NbCo2Ni (P4/mmm) / r2SCAN-L / mean atomic volume: 12 Å³ per atom
rhombohedral KNbO3 (R3m) / DFT (PBEsol) / static εr: 44 [expt.: KNbO3 (Amm2): static permittivity = 1000 (component relevant to r42)]
MgTiZnPt (F-43m) / r2SCAN meta-GGA / DOS within ~0.2 eV of EF: 0.464 states/eV per atom / mean Fermi velocity ⟨vF⟩: 3.066 10⁵ m/s / direction-averaged Drude plasma frequency: 2.585 eV / ρ0λ averaged over transport directions: 20.48 10⁻¹⁶ Ω m²
BeZn3Se2STe (Cm) / r2SCAN meta-GGA / enthalpy of formation: -0.8 eV per atom
PbCd2Hg2Se5 (I-4m2) / SCAN0 / calculated minimum vertical band gap: 1.377 eV
S (sulfur) (C2/m) / r2SCAN+D3(BJ) / mean radius of the first coordination shell around the sulfur site: 1.881 Å
Ag2ZnSiS2Se2 (Fmm2) / HSE06 hybrid DFT / enthalpy of formation: -0.5 eV per atom
Mg4PdAg (P4/mmm) / r2SCAN+SOC / DOS within ~0.2 eV of EF: 0.330 states/eV per atom
NbTi3CN3 (P3m1) / r2SCAN+D3(BJ)-ATM / mean atomic volume: 10 Å³ per atom
Ir2NiPt2 (R-3m) / r2SCAN meta-GGA (remark: without LO-TO splitting) / ω_max(Γ): 246 cm⁻¹
TaNb3BiN3 (Cm) / r2SCAN meta-GGA / enthalpy of formation: -0.6 eV per atom
Sr2PtAl (R3m) / HISS / DOS within ~0.2 eV of EF: 0.652 states/eV per atom / mean Fermi velocity ⟨vF⟩: 5.493 10⁵ m/s / shear modulus (VRH average): 5.94 GPa / Young's modulus (Voigt–Reuss–Hill average): 16.51 GPa / C11: 47.69 GPa / C12: 35.80 GPa